| compound | space group | case | theory | result |
|---|---|---|---|---|
| LuIn₂GaO₆ | R3 | - | PBE0 | computed smallest direct gap 4.264 eV |
| InGa2AlSb4 | R3m | +3% uniaxial strain along [0001] | DFT (PBEsol) | volume 31 Å³/atom |
| Nb₂VN₃ | P3̄m1 | at 1.5 GPa | DFT (PBEsol) | volume 10 Å³/atom |
| CO₂ | R32 | - | hybrid DFT (HSE06) | computed smallest direct gap 8.279 eV |